{"formula": "underdense amorphous InGaZnO4 of density 5.24 g/cm³", "case": "Zn atom (bonded to 4 O at 1.95 to 2.10 Å), melt-quench model no. 5, without defects", "xc": "DFT (r2SCAN)", "remark": "such values missed their lab check; a learned potential made the glass", "⁶⁷Zn NMR quadrupolar coupling parameter C_Q [MHz]": 17.0, "asymmetry parameter of the nuclear quadrupole interaction": 0.40}